DFT results

Within r2SCAN+U, In$_{3}$NpBr$_{6}$ (indium neptunium bromide) (P2$_{1}$/c, #14) is found to have a ΔE$_{f}$ of -1.22 eV atom⁻¹.
Within r2SCAN, LiScC (lithium scandium carbide) (F$\bar{4}$3m, #216) is found to have a ΔE$_{f}$ of -0.37 eV atom⁻¹.
YCuSi (P63/mmc) was studied in r2SCAN, where its Re(ε) at 633 nm equals -7.7 and its ε$_{2}$ at 633 nm equals 12.
Mn5AuCl12 (C2/m) was studied in r2SCAN+U+rVV10, where its nearest-neighbour bond length d(Au–Cl) equals 2.42 angstrom and its nearest-neighbour bond length d(Mn–Cl) equals 2.49 angstrom.